First-principles data

With PBEsol, we obtain for the band of the Si-Si stretch of SiH3 bonded to Si (mixed with the motion of the slab's own bonds; one mode per cell) at the reacting site after the step Si2H6(g) → SiH3* + SiH3* (at neighbouring atoms of two dimers in one row (bare Si and bare Ge)) on Si(001)-2×1 with all other surface sites capped by H (in-plane cell area of 2.4 nm²) (remark: the product may have lower forms; less sure, as it couples to atoms that were held) a harmonic wavenumber of 453 cm^-1.